Q: What does DD-r2SCANH with spin-orbit coupling give for zinc indium sulfide (Zn₅In₂S₈) (space group I-4m2)?
A: The excess of the least direct gap over the band gap by DD-r2SCANH is 0.00 eV.

Q: What does DD-r2SCANH with spin-orbit coupling give for CdZn2S3 (space group Cmc21)?
A: The excess of the least direct gap over the band gap by DD-r2SCANH is 0.00 eV.

Task: estimate the DD-r2SCANH with spin-orbit coupling result for InAlN2 (space group Pmc21).
Answer: excess of the least direct gap over the band gap by DD-r2SCANH 0.00 eV

Task: estimate the DD-r2SCANH with spin-orbit coupling result for strontium copper oxide (SrCu₂O₂) (space group I4₁/amd).
Answer: excess of the least direct gap over the band gap by DD-r2SCANH 0.00 eV

Q: What does DD-r2SCANH with spin-orbit coupling give for copper mercury aluminum sulfide (CuHg₂AlS₄) (space group I-42m)?
A: The excess of the least direct gap over the band gap by DD-r2SCANH is 0.00 eV.

Task: estimate the DD-r2SCANH with spin-orbit coupling result for In6WO12 (space group R-3).
Answer: excess of the least direct gap over the band gap by DD-r2SCANH 0.00 eV

Q: What does DD-r2SCANH with spin-orbit coupling give for Ba₃(BO₃)As (space group P6₃/mmc)?
A: The excess of the least direct gap over the band gap by DD-r2SCANH is 0.16 eV.

Task: estimate the DD-r2SCANH with spin-orbit coupling result for mercury beryllium telluride (HgBeTe₂) (space group I-42d).
Answer: excess of the least direct gap over the band gap by DD-r2SCANH 0.00 eV

Q: What does DD-r2SCANH with spin-orbit coupling give for Sr4TeSe3 (space group R3m)?
A: The excess of the least direct gap over the band gap by DD-r2SCANH is 0.00 eV.

Task: estimate the DD-r2SCANH with spin-orbit coupling result for wurtz-stannite Ag₂HgGeS₄ (space group Pmn2₁).
Answer: excess of the least direct gap over the band gap by DD-r2SCANH 0.00 eV

Q: What does DD-r2SCANH with spin-orbit coupling give for strontium phosphide (Sr₃P₁₄) (space group P2₁/c)?
A: The excess of the least direct gap over the band gap by DD-r2SCANH is 0.05 eV.

Task: estimate the DD-r2SCANH with spin-orbit coupling result for SBT (space group I4/mmm).
Answer: excess of the least direct gap over the band gap by DD-r2SCANH 0.40 eV

Task: estimate the DD-r2SCANH with spin-orbit coupling result for trirutile magnesium tantalate.
Answer: excess of the least direct gap over the band gap by DD-r2SCANH 0.04 eV

Task: estimate the DD-r2SCANH with spin-orbit coupling result for rutile-type zirconium oxide.
Answer: excess of the least direct gap over the band gap by DD-r2SCANH 0.00 eV

Task: estimate the DD-r2SCANH result for sulfuric anhydride (space group P2₁/c).
Answer: excess of the least direct gap over the band gap by DD-r2SCANH 0.11 eV

Task: estimate the DD-r2SCANH with spin-orbit coupling result for ordered AgGaSe₀.₅S₁.₅ (space group C2).
Answer: excess of the least direct gap over the band gap by DD-r2SCANH 0.00 eV